Simulation summary

gaseous GaMe(iPr) (name: isopropyl(methyl)gallium) was studied in ωB97M-V//ωB97X-D3(BJ), where its Ga(4p) character of the attached electron's orbital at the anion's equilibrium geometry equals 38 %, its Ga(4s) character of the attached electron's orbital at the anion's equilibrium geometry equals 27 %, its C(2p) character of the attached electron's orbital at the anion's equilibrium geometry equals 18 %, its H(1s) character of the attached electron's orbital at the anion's equilibrium geometry equals 6 %, its added-electron orbital character not attributable to occupied free-atom shells (geometry-optimized anion) equals 6 % and its RMS radius of the excess-electron orbital in the relaxed anion equals 2.2 angstrom.